Formula & Space group & Method & Remark & Computed E$_g$ [eV] & experimental value \\
\hline
lithium magnesium chloride Li$_2$Mg$_3$Cl$_8$ & C2/m & DFT-HSE06 & - & 6.86 & - \\
CsPrZnTe3 & Cmcm & DFT-HSE06 & 4f levels left out & 2.01 & band gap = 2.12 eV (orthorhombic, approximate) \\
Ba5Bi2O9(O2) & C2 & DFT-HSE06 & - & 2.66 & - \\
Ca1 F1 N1 Sr1 & R3m & DFT-HSE06 & - & 2.85 & - \\
C$_8$H$_{20}$ClCrNO$_3$ & C2 & DFT-HSE06 & - & 4.63 & - \\
H3 O5 Tc1 & P1 & DFT-HSE06 & - & 4.64 & - \\
Tl$_2$CmP$_2$S$_7$ & C2/m & DFT-HSE06 & - & 3.04 & - \\
cerium titanium oxide CeTi$_2$O$_5$ & P$\bar{1}$ & DFT-HSE06 & - & 0.87 & - \\
double perovskite Y$_2$CoMnO$_6$ & - & GW (G0W0 from r²SCAN) & - & 1.97 & - \\
C2 O6 Tl1 Y1 & C2/c & DFT-HSE06 & - & 5.71 & - \\
RhK₂RbCl₆ & Pmmn & r²SCAN+rVV10 & - & 2.02 & - \\
intermetallic MgIn$_2$Sn & P4/mmm & DFT-HSE06 & - & 0.00 & - \\
yttrium gallium silicide Y$_3$Ga$_2$Si$_2$ & C2/m & DFT-r2SCAN & - & 0.00 & - \\
cerium nickel chloride CeNiCl$_6$ & P$\bar{3}$1m & r²SCAN+U+rVV10 & - & 1.53 & - \\
cesium potassium rhenium oxide CsK$_4$ReO$_6$ & C2/m & DFT-HSE06 & - & 3.68 & - \\
intermetallic MgHf$_3$Co$_8$ & P3m1 & DFT-r2SCAN & - & 0.00 & - \\